Calculated properties

In the lab, InNb3 (Pm-3n) shows a = 5.303 Å (A15, high-pressure phase). r2SCAN predicts that A15 InNb3 has a cell parameter a of 5.307 angstrom, a mass density of 8.742 g cm⁻³, a ⟨d_NN⟩ of 2.732 angstrom and an average nearest-neighbor distance around In (CN = 12) of 2.967 angstrom. PBEsol gives AuGa2SnSr in Imm2 an average volume per atom of 22.8 Å³/atom.